When a gallium-on-dysprosium substitution in Dy2O3 (dysprosium sesquioxide) (Ia-3, No. 206) (on the 8a site with 6 O neighbours at a mean 2.28 Å) is calculated with DD-RSH-CAM (remark: the host's gap may be too wide; 4f levels left out), the (0/-2) transition level above the valence band is 6.00 eV and the (0/-2) transition level below the conduction band is 0.74 eV.

We ran HSE06 on r2SCAN+rVV10 geometries on a free-standing (010) film of 5 cation layers cut from monoclinic (P21/c) HfO2 (bare) (remark: this method missed its lab check; it may have no barrier to the lower form; only metastable; the k-mesh can miss a band edge) and found that its IP (bulk VBM, higher-vacuum-level side) is 9.02 eV and its ionisation potential from the bulk valence band maximum at the lower-vacuum-level face is 8.93 eV.

We ran HSE06 (relaxed in HSE06) on N occupying the oxygen site in a-InGaZnO4 (at an O site originally bonded to Ga at 1.86 Å, Zn at 1.97 Å, In at 2.21 Å) (remark: a learned potential made the glass; not checked against measurements, and a related check on crystals missed; the RPA puts such levels lower in energy; one site in one model) and found that its (+1/-1) transition level below the conduction band is 0.73 eV.

When the step in which surface-bound Al(N(CH3)2)2 and RhCl(CO)2 react to leave Al(N(CH3)2)2Cl and Rh(CO)2 bound to the (110) face of RhAl terminated by aluminum and rhodium is calculated with optB88-vdW//rev-vdW-DF2 (remark: the same calculation in rev-vdW-DF2 missed its lab check), the energy barrier measured from the isolated adsorbed reactants is 0.00 eV.

When CH3CH adsorbed on Al-terminated RuAl(100) is calculated with optB88-vdW//rev-vdW-DF2 (remark: the same calculation in rev-vdW-DF2 missed its lab check), the formation energy with CH4(g) and H2(g) as reference states is 1.67 eV.

We ran optB88-vdW//r2SCAN+rVV10 on tetrakis(dimethylamido)hafnium adsorbed on a full inhibitor layer of isopropanol (bound by iPrOH → C3H7O* + ½ H2; 3.8 per nm²), less one molecule per cell, on bare ruthenium(0001) (1.57 nm² cell) (remark: not checked against measurements; it binds more strongly between the inhibitors; the inhibitors move aside, over an unknown barrier) and found that its energy of molecular adsorption, with negative values meaning bound is -0.46 eV.

When MoO2Cl2* → MoOCl2* + O* on the Si-terminated Mo3Si(110) surface is calculated with harmonic transition-state theory on RPBE//rev-vdW-DF2 (remark: it probably has a faster way to split), the log10 of the forward rate coefficient in s⁻¹ at 200 °C is 7.7, the log10 of the forward rate coefficient in s⁻¹ at 300 °C is 8.7, the log10 of the forward rate coefficient in s⁻¹ at 400 °C is 9.5, the 300 °C reverse rate constant per site at unit coverages, log10(k/s⁻¹) is 6.5 and the log10 of the reactive sticking probability at 300 °C is -1.8.

We ran rev-vdW-DF2//r2SCAN+rVV10 on the reaction NH3(g) + H* → NH2* + H2(g) (exchange with a surface group; the molecule's H atom bonds to the surface group's H atom, and the rest of the molecule stays on the surface) at a surface Al atom on otherwise clean AlN(11-20) surface (1.07 nm² cell) (remark: not checked against measurements) and found that its adsorption energy prior to reaction, negative for binding is -2.01 eV, its ΔE_rxn from the separated reactants to the separated products is -0.78 eV, its reaction energy from separated reactants to adsorbed products, before desorption is -0.96 eV and its ΔE_des of the gaseous product is 0.18 eV.

When interstitial W in alpha-quartz GeO2 (P3121) is calculated with DD-RSH-CAM (remark: a lower state may be missing; spin-orbit coupling matters here, and is left out; less sure for a partly filled d or f shell; the carriers may be the host's own; a charge may not be stable; the host's gap may be too wide; this method missed its lab check), the (+5/+4) transition level above the valence band is 2.88 eV and the (+5/+4) transition level below the conduction band is 5.79 eV.

We ran binary-encounter-Bethe (BEB) theory on Hartree-Fock orbitals with an ωB97M-V threshold on gaseous Ru(C6H6)(cod) (name: (benzene)(1,5-cyclooctadiene)ruthenium) (remark: not checked against measurements; Hartree-Fock's electronic state may differ from DFT's) and found that its peak total electron-impact ionisation cross-section is 38.9 Å² and its E(σ_max) for electron-impact ionization is 74 eV.

We ran RPBE//rev-vdW-DF2 on CH3N(CH)CH2CN(CH3)CH3 on Ni(111) (remark: the same calculation in rev-vdW-DF2 missed its lab check) and found that its ΔEf (vs. CH4(g), NH3(g), H2(g)) is 9.25 eV.

When an In atom (bonded to 5 O at 2.11 to 2.31 Å) in amorphous In-Ga-Zn oxide (In:Ga:Zn = 3:1:2) (defect-free, quenched sample 5) is calculated with DFT (r2SCAN) (remark: such values missed their lab check, which had only other elements; a learned potential made the glass), the ¹¹⁵In NQCC (C_Q) is -155 MHz and the asymmetry parameter η of the electric field gradient tensor is 0.39.

We ran harmonic transition-state theory on optB88-vdW//rev-vdW-DF2 on the reaction Co(EtCp)* → Co* + (EtCp)* on Al/Co-terminated CoAl(110) (remark: the same calculation in rev-vdW-DF2 missed its lab check on barriers; the program warned about an electronic state; DFT didn't follow the whole path) and found that its 300 °C reverse rate constant per site at unit coverages, log10(k/s⁻¹) is 6.2.

We ran optB88-vdW//rev-vdW-DF2 on the reaction Ta(NH2)I4* + H* → Ta(NH2)I3* + HI* on N-terminated ε-TaN(10-11) (remark: the same calculation in rev-vdW-DF2 missed its lab check; close to its periodic image, so may depend on the cell's size; the barrier may be far too high, as the path may not begin at the reactant's lowest pose; no saddle, and the path may rise further) and found that its barrier along the proposed path, relative to the separately adsorbed reactants is 3.35 eV.

We ran DFT (r2SCAN) on a Zn atom (bonded to 4 O; 3.90 Å from the defect) at an O vacancy holding two H (charge +2; as one H on metal and a hydroxyl; the missing O was bonded to 3 In and 1 Zn; nearest metals In at 2.0 Å, In at 2.5 Å, In at 2.6 Å, Zn at 2.6 Å and In at 3.6 Å) in amorphous In-Ga-Zn-O (In:Ga:Zn = 5:1:3) (remark: such values missed their lab check; a learned potential made the glass) and found that its C_Q(⁶⁷Zn) is 24.8 MHz and its asymmetry parameter η of the electric field gradient tensor is 0.87.

When the Rh(111)/wz-GaN(0001)/Rh(111) heterostructure under short-circuit conditions (8 cation planes thick, fcc Rh strained to fit the film, abrupt single-domain model, planes counted from the interface that the polarization points away from) is calculated with r2SCAN+rVV10 (remark: not checked against measurements), the polar cation–anion offset (out of plane, cation plane no. 1) is 0.62 Å, the polar cation–anion offset (out of plane, cation plane no. 2) is 0.64 Å, the polar cation–anion offset (out of plane, cation plane no. 3) is 0.64 Å, the polar cation–anion offset (out of plane, cation plane no. 4) is 0.64 Å, the polar cation–anion offset (out of plane, cation plane no. 5) is 0.64 Å and the polar cation–anion offset (out of plane, cation plane no. 6) is 0.64 Å.

We ran rev-vdW-DF2 on H2Se adsorbed on bare Mo(110) (coverage 0.89 per nm², intact) (remark: the same calculation in r2SCAN+rVV10 missed its lab check; at best metastable, as a reacted form is lower in r2SCAN+rVV10) and found that its adsorption energy (negative if bound) is -1.07 eV.

We ran PBEsol (partly with r2SCAN force constants) + T-matrix and Boltzmann transport on iron at an interstitial site in zinc-blende GeSi (F-43m, No. 216) (ordered model, neutral, 2 unpaired electrons, 1e20 defects/cm³) (remark: the same calculation in r2SCAN missed its lab check; leaves out scattering by the defect's spin or reorientation; from a small supercell, whose images affect the defect strongly; the real, disordered material conducts heat much less well) and found that its κL (300 K, massless defect, IFC perturbation only) is 81.3 W/mK.

When the reaction O-H* + MoO2Cl2 → O-MoO2Cl* + HCl (first ligand exchange) on hydroxylated wurtzite ZnO(0001), OH_br density = 5.6 nm⁻² (br = bridging) (1.08 nm² cell) is calculated with r2SCAN+rVV10 (remark: not checked against measurements; the polar slab has an unscreened field), the ΔE_rxn from the separated reactants to the separated products is -1.59 eV, the reaction energy at the most stable site found, from separated reactants to separated products is -1.97 eV, the reaction energy from separated reactants to adsorbed products, before desorption is -1.93 eV and the ΔE_des of the gaseous product is 0.35 eV.

We ran r2SCAN on HSE06 geometries on an oxygen-on-phosphorus substitution in InP (indium monophosphide) (charge 0, spin 1/2, about Td symmetry, nucleus: In with 4 P at 2.56 to 2.58 Å, 6.38 Å from the atom with the most spin, mean of 12 alike) (remark: the isotropic part lacks core polarization; in a test radical the isotropic part was over 25% off the all-electron value) and found that its ¹¹⁵In isotropic hyperfine constant is 84.4 MHz and its axial component of the ¹¹⁵In hyperfine tensor, (A∥ − a_iso)/2 is 2.94 MHz.

We ran DD-r2SCAN on interstitial O next to interstitial O in bixbyite In2O3 (Ia-3) (in its lowest form at each charge) (remark: not checked against measurements) and found that its (0/-2) transition level above the valence band is 2.84 eV, its pressure coefficient of the (0/-2) transition level relative to the valence band maximum is 5 meV/GPa and its d(EC − ET)/dp, 0/-2 level is 31 meV/GPa.

When a Ge dangling bond (backed by two Ge and one O) with added OH near the interface of Al2O3 on Ge(001) (0.8 Å into the Ge from interface 1, the upper (001) face of Ge against Al2O3) is calculated with HISS (remark: one site in one model; the site was built around H, so may be tight; a lower structure may be missing; the passivant also bonds to other atoms; not checked against measurements), the Eb (positive if bound) relative to an isolated OH radical at fixed charge 0 is 4.25 eV, the binding energy (positive if bound) relative to a free OH radical (Fermi level at the VBM of Ge) is 4.25 eV, the binding energy (positive if bound) relative to a free OH radical (Fermi level at mid-gap of Ge) is 4.09 eV and the binding energy (positive if bound) relative to a free OH radical (Fermi level at the CBM of Ge) is 3.62 eV.

We ran ωB97M-V without VV10//ωB97X-D3(BJ) on gaseous SiH2(CO) (name: carbonyldihydridosilicon) (remark: not checked against measurements) and found that its α_iso (static, electronic) is 7.90 Å^3.

When the reaction F* + Hf(NMe2)4 → NMe2* + HfF(NMe2)3 (Hf(NMe2)4 = tetrakis(dimethylamido)hafnium) on non-crystalline Si3N4 with areal densities of 4.3 F and 4.3 NH per square nanometre (1.16 nm² cell) is calculated with ωB97M-V//r2SCAN+rVV10 (remark: not checked against measurements; its edge-sharing tetrahedra may be unusually reactive; one patch of a glass that a learned potential made; the gaseous product is hardly bound there; the slab has a lower form), the reaction energy to the adsorbed products, relative to the separated reactants is -0.68 eV.